Calculated properties

The initial uptake of tetrakis(dimethylamido)hafnium after the inhibitor thiophene (100 Pa; a layer with a one-molecule gap in each cell wherever it stays) on pristine W(110) compared with an amorphous Si₃N₄ surface carrying 4.3 NH₂ and 4.3 NH groups per nm² (partial pressure of the precursor: 10 Pa) was studied in transition-state theory on r2SCAN+rVV10 (no better than guessing on published processes) (remark: this method missed its lab check on sticking probabilities; first steps on ideal surfaces, not a film's selectivity; one patch of a glass that a learned potential made; the slab has a lower form; this approach missed its lab check on selectivity; uptake on W(110) is rough), where its log10 of the uptake rate on W(110) over that on Si3N4 (150 °C) equals -3.3, its log10 of the uptake rate on W(110) over that on Si3N4 (250 °C) equals -3.0 and its log10 of the uptake rate on W(110) over that on Si3N4 (350 °C) equals -2.6.